Relaxed structures from a DFT study of a free-standing (100) film of 8 cation layers cut from tetragonal (P42/nmc) ZrO2; indexed on a 3.6 × 3.6 × 5.2 Å cell, 2×1 cell, bare

They can include metastable forms, forms that only their symmetry keeps from distorting, and reference structures, such as a clean host or a free molecule. Many lattices were held, and may come from another functional. Learned potentials proposed many of the starting structures, and made any amorphous part.

A film (64 O and 32 Zr atoms), relaxed in r2SCAN+rVV10:
96
Lattice="10.4077 0 0 0 7.1895 0 0 0 29.1" pbc="T T F"
O 2.631 7.113 6.981
O 7.584 5.373 8.324
Zr 2.429 0.018 8.716
O 6.392 1.756 8.808
O 8.871 1.775 8.86
O 1.186 1.885 8.922
Zr 7.593 0.084 9.026
O 3.724 1.97 8.967
Zr 7.58 3.48 9.039
O 3.77 5.223 9.02
O 1.123 5.356 9.124
Zr 2.401 3.572 9.271
Zr 10.228 1.794 10.435
O 6.143 3.744 10.416
Zr 4.997 1.768 10.484
O 6.197 7.007 10.469
O 8.871 3.783 10.575
O 8.876 6.989 10.58
O 3.655 0.036 10.726
Zr 4.851 5.391 10.688
O 1.048 3.482 10.94
O 3.616 3.557 10.929
Zr 0.12 5.448 10.894
O 0.989 0.156 11.01
O 6.875 1.79 12.107
O 9.435 1.839 12.433
Zr 2.615 0.067 12.523
O 4.21 1.735 12.537
Zr 7.815 3.58 12.542
O 1.492 5.404 12.546
O 6.707 5.359 12.508
Zr 7.754 7.148 12.512
O 4.057 5.45 12.584
O 9.276 5.391 12.619
Zr 2.558 3.599 12.711
O 1.679 1.815 12.967
O 6.241 0.061 14.145
O 6.24 3.518 14.213
O 8.827 0.084 14.309
Zr 10.385 1.821 14.281
O 8.796 3.505 14.314
Zr 5.221 5.365 14.322
O 3.661 0.002 14.407
Zr 5.109 1.802 14.361
O 3.652 3.617 14.403
Zr 10.357 5.398 14.369
O 0.985 7.139 14.442
O 1.023 3.675 14.484
O 6.748 5.45 15.986
Zr 2.585 0.026 16.112
Zr 7.805 0.008 16.078
O 6.696 1.712 16.147
O 9.319 5.272 16.14
O 1.519 1.759 16.207
O 4.099 1.905 16.174
O 9.313 1.893 16.158
Zr 7.808 3.573 16.236
O 4.151 5.303 16.154
Zr 2.575 3.613 16.295
O 1.548 5.473 16.319
O 6.13 3.618 17.607
O 0.927 3.59 17.74
O 3.742 0.012 17.839
O 8.946 7.157 17.788
Zr 5.202 1.814 17.925
Zr 10.382 1.83 17.904
Zr 0.008 5.392 17.935
Zr 5.146 5.366 17.939
O 6.315 7.15 18.046
O 3.625 3.619 18.15
O 8.796 3.588 18.104
O 1.08 0.048 18.153
Zr 2.596 0.04 19.639
O 6.738 1.94 19.626
Zr 7.802 7.159 19.588
O 6.727 5.218 19.706
O 1.538 5.266 19.67
O 9.337 1.566 19.839
O 1.549 1.974 19.78
O 4.155 1.605 19.854
O 4.139 5.622 19.863
O 9.339 5.585 19.86
Zr 2.842 3.619 20.197
Zr 8.066 3.581 20.154
O 6.921 0.018 21.369
Zr 0.247 1.692 21.422
Zr 5.542 1.731 21.376
Zr 0.336 5.462 21.395
Zr 5.483 5.485 21.408
O 1.704 7.165 21.422
O 4.334 3.616 21.549
O 9.536 3.56 21.531
O 6.777 3.49 21.745
O 1.57 3.76 21.797
O 9.804 0.025 22.119
O 4.634 7.177 22.112

A film (64 O and 32 Zr atoms), relaxed in r2SCAN+rVV10:
96
Lattice="10.4077 0 0 0 7.1895 0 0 0 27.9" pbc="T T F"
O 3.342 5.216 6.982
O 8.551 5.217 6.983
O 1.144 1.417 7.327
O 6.346 1.41 7.325
O 3.606 1.794 7.605
O 8.809 1.794 7.606
Zr 2.521 3.605 7.74
Zr 7.728 3.607 7.74
Zr 2.426 7.013 7.738
Zr 7.631 7.013 7.738
O 1.065 5.376 7.788
O 6.271 5.374 7.787
Zr 5.116 1.655 8.946
Zr 10.319 1.656 8.948
O 3.892 6.857 9.18
O 9.097 6.858 9.182
O 1.205 3.277 9.348
O 6.408 3.276 9.346
O 3.83 3.766 9.367
O 9.035 3.766 9.368
Zr 0.166 5.288 9.545
Zr 5.37 5.287 9.544
O 1.32 0.108 9.56
O 6.524 0.107 9.561
O 4.243 1.569 10.941
O 9.447 1.571 10.942
O 1.696 5.214 10.925
O 6.9 5.213 10.925
Zr 2.78 7.14 11.192
Zr 7.983 7.14 11.193
Zr 2.821 3.527 11.255
Zr 8.025 3.526 11.257
O 4.203 5.525 11.398
O 9.406 5.525 11.4
O 1.769 1.828 11.583
O 6.973 1.828 11.583
Zr 0.17 1.752 12.848
Zr 5.373 1.752 12.848
O 4.153 3.408 12.815
O 9.356 3.408 12.817
O 1.385 6.914 12.829
O 6.589 6.914 12.828
O 3.961 0.185 13.179
O 9.165 0.186 13.179
O 1.475 3.807 13.184
O 6.679 3.807 13.184
Zr 0.032 5.326 13.195
Zr 5.236 5.325 13.195
Zr 2.551 0.074 14.707
Zr 7.755 0.075 14.707
O 1.107 1.592 14.716
O 6.31 1.591 14.715
O 3.827 5.214 14.721
O 9.031 5.214 14.722
O 3.633 1.991 15.088
O 8.836 1.99 15.089
Zr 2.416 3.648 15.05
Zr 7.62 3.648 15.05
O 1.201 5.674 15.072
O 6.404 5.674 15.071
O 0.818 3.57 16.317
O 6.022 3.57 16.317
O 3.591 7.063 16.5
O 8.795 7.062 16.501
Zr 4.971 1.871 16.642
Zr 10.175 1.87 16.643
Zr 5.011 5.447 16.709
Zr 10.215 5.447 16.709
O 0.896 0.185 16.972
O 6.1 0.186 16.972
O 3.548 3.83 16.958
O 8.752 3.832 16.959
O 1.269 5.291 18.34
O 6.473 5.291 18.339
Zr 2.424 0.11 18.355
Zr 7.627 0.111 18.355
O 3.964 1.632 18.532
O 9.167 1.633 18.532
O 1.386 2.12 18.553
O 6.59 2.121 18.554
O 3.902 5.731 18.719
O 9.106 5.732 18.72
Zr 2.678 3.742 18.952
Zr 7.881 3.742 18.952
O 1.525 0.021 20.113
O 6.728 0.022 20.113
Zr 0.068 1.796 20.16
Zr 5.271 1.794 20.16
Zr 0.164 5.576 20.163
Zr 5.368 5.576 20.162
O 4.186 3.604 20.294
O 9.389 3.604 20.295
O 1.444 3.98 20.573
O 6.649 3.984 20.574
O 4.45 0.183 20.918
O 9.655 0.184 20.918
